Calculated properties

Q: What does r2SCAN on HSE06 geometries give for Al on Hf's site next to Sc on Hf's site in monoclinic HfO2 (P21/c) (charge -1, spin 1/2, about C1 symmetry, nucleus: O with 1 Al at 1.87 Å, 1 Hf at 2.12 Å and 1 Sc at 2.76 Å, with the most spin) (remark: this charge is never the stable one)?
A: The ¹⁷O quadrupole coupling constant is -9.81 MHz and the Voronoi spin population of the atom is 0.591 electrons.